Calculated properties

p(2×2) asymmetric-dimer phase of clean Si0.5Ge0.5(100), Cl atom (bonded to Si of the surface) of reacted HCl (split into Cl (on Si) and H (on Ge)), adsorbed at an areal density of 0.82/nm²; HSE06 ΔSCF on r2SCAN+rVV10 geometries (remark: one random arrangement of the alloy; other products may be lower); core-level Cl 2p3/2 binding energy (from the vacuum level of the adsorbate-free surface, calibrated to one measured line) 203.81 eV